When Pt on a lattice site (Pt_Si) in diamond cubic silicon (No. 227) (-1 charge state, S = 1/2, symmetry close to C1) is calculated with PBEsol on HSE06 geometries (remark: not the lowest state that a search found; the ground state is unsure), the net spin on all the Pt atoms is 0.14 electrons and the net spin on all the Si atoms is 0.86 electrons.